DFT results

With HSE06 on r²SCAN geometries, we obtain for InSb:B (F-43m, N_B = 4.5×10²⁰ cm⁻³, 3.12% of In sites) (periodic array of neutral dopants, at the undoped r2SCAN+rVV10 lattice, no spin-orbit coupling) (remark: not checked against measurements) a doping-induced valence band edge shift (aligned at the host cores) of -0.004 eV, a retained spectral weight at the valence band maximum (VBM) of 96 %, a fraction of the valence band edge state on boron of 0.3 %, a CBM shift upon doping, with host-core alignment of -0.154 eV, a Bloch spectral weight of the CB edge of 91 % and a B share of the CB edge of 2.7 %.
Calculations on 2H-WSe₂ (P63/mmc) substitutionally doped with rhenium to 3.2×10²⁰ cm⁻³ (2% of the tungsten sites) (bulk layered crystal, periodic array of neutral dopants, at the undoped r2SCAN+rVV10 lattice, site symmetry mm2, no spin-orbit coupling) with TASK on r²SCAN+rVV10 geometries (remark: not checked against measurements; another form is close in energy, and other methods may prefer it) yield a doping-induced valence band edge shift (aligned at the host cores) of -0.014 eV, a retained spectral weight at the valence band maximum (VBM) of 99 %, a fraction of the valence band edge state on rhenium of 1.6 %, a spin splitting at the top of the valence band (E_minority − E_majority) of 0.018 eV, a CBM shift upon doping, with host-core alignment of -0.011 eV and a Bloch spectral weight of the CB edge of 73 %.